DFT results

With PBE0, we obtain for the complex formed by Hf-site Ga and Hf-site Ga in ordered Hf0.5Zr0.5O2 in Pc, monoclinic (chemically ordered alloy) (remark: some electrons of Ga_Hf–Ga_Hf(-4) may be the host's own; some electrons of Ga_Hf(-3) may be the host's own; the host may rearrange around Ga_Hf(-3)) a binding energy of the complex ((Ga_Hf–Ga_Hf)[4-] formed from Ga_Hf[3-] + Ga_Hf[1-], > 0 is attractive) of 0.06 eV.
Calculations on Mg on Si's site next to interstitial Cu in alpha-quartz SiO2 in P3221 with PBE0 (remark: Mg_Si–Cu_i can rearrange into a lower defect; the host may rearrange around Mg_Si(0)) yield a binding energy of the complex ((Mg_Si–Cu_i)[2+] formed from Mg_Si[0] + Cu_i[2+], > 0 is attractive) of 1.93 eV.
Calculations on the complex formed by Hf-site La and Hf-site Ta in o-hafnium dioxide in Pca2_1, orthorhombic with DFT-r2SCAN (remark: some electrons of La_Hf–Ta_Hf(-6) may be the host's own; La_Hf–Ta_Hf(-6) may not be converged; some electrons of Ta_Hf(-5) may be the host's own; Ta_Hf(-5) may not be converged) yield a binding energy of the complex ((La_Hf–Ta_Hf)[6-] formed from La_Hf[1-] + Ta_Hf[5-], > 0 is attractive) of -0.26 eV.
Calculations on the complex formed by O-site C and Ga-site Li in β-gallia in C2/m, monoclinic with DFT-r2SCAN yield a binding energy of the complex ((C_O–Li_Ga)[2+] formed from C_O[4+] + Li_Ga[2-], > 0 is attractive) of 4.60 eV.
Calculations on the complex formed by Y-site Ge and Y-site Ge in cubic yttrium(III) oxide in Ia-3, cubic with PBE0 (remark: some electrons of Ge_Y–Ge_Y(-4) may be the host's own; the host may rearrange around Ge_Y–Ge_Y(-4); some electrons of Ge_Y(-2) may be the host's own) yield a binding energy of the complex ((Ge_Y–Ge_Y)[4-] formed from Ge_Y[2-] + Ge_Y[2-], > 0 is attractive) of -0.01 eV.
Calculations on the complex formed by In-site Hf and In-site Zn in bixbyite indium sesquioxide with DFT-HSE06 (remark: the host may rearrange around Zn_In(+1)) yield a binding energy of the complex (Fermi level at the host's own trapped hole's level, > 0 is attractive) of -0.35 eV.
Calculations on the complex formed by Zn-site In and Zn-site Sn in wurtzite zinc(II) oxide in P6_3mc, hexagonal with DFT-HSE06 yield a binding energy of the complex (p-type limit, EF = Ev, > 0 is attractive) of -0.87 eV, a binding energy of the complex (EF = Ev + Eg/2, > 0 is attractive) of -0.87 eV, a binding energy of the complex (n-type limit, EF = Ec, > 0 is attractive) of 0.07 eV and a binding energy of the complex (neutral pair from neutral constituents, > 0 is attractive) of 0.07 eV.
With DFT-HSE06, we obtain for the complex formed by O-site Cl and an interstitial F atom in m-zirconium oxide (remark: the host may rearrange around F_i(0); F_i can rearrange into a lower defect) a binding energy of the complex (neutral pair from neutral constituents, > 0 is attractive) of 4.38 eV.
With PBE0, we obtain for the complex formed by O-site F and O-site N in tetragonal germanium oxide (remark: F_O–N_O(+4) may not be converged) a binding energy of the complex ((F_O–N_O)[4+] formed from F_O[1+] + N_O[3+], > 0 is attractive) of -0.48 eV.
With DFT-r2SCAN, we obtain for the complex formed by Al-site Zn and an interstitial Cu atom in sapphire (aluminium oxide) (remark: Zn_Al–Cu_i(+2) can rearrange into a lower defect; Zn_Al–Cu_i can rearrange into a lower defect) a binding energy of the complex ((Zn_Al–Cu_i)[2+] formed from Zn_Al[0] + Cu_i[2+], > 0 is attractive) of 1.34 eV.
Calculations on Mg on Zn's site next to a vacancy of Ga in InGaZnO4 in P2/m (an ordered alloy) with PBE0 (remark: v_Ga can rearrange into a lower defect) yield a binding energy of the complex ((Mg_Zn–V_Ga)[3-] formed from Mg_Zn[0] + V_Ga[3-], > 0 is attractive) of 0.02 eV.
Calculations on the complex formed by interstitial C and an interstitial N atom in 4H-silicon carbide with DFT-HSE06 (remark: N_i can rearrange into a lower defect) yield a binding energy of the complex ((C_i–N_i)[1+] formed from C_i[1+] + N_i[0], > 0 is attractive) of 4.54 eV and a binding energy of the complex ((C_i–N_i)[1-] formed from C_i[0] + N_i[1-], > 0 is attractive) of 2.85 eV.